Calculated properties

Compound, Space group, Method, ρλ along the worst axis [×10⁻¹⁶ Ω m²]
Al2AgLa8, Immm, r²SCAN, 25.5
Al4Au3Y2Si, P-4m2, r²SCAN, 28.0
Mg5Ti, Pmma, r²SCAN, 38.4
Hf4GaPN2, P-6m2, r²SCAN, 36.3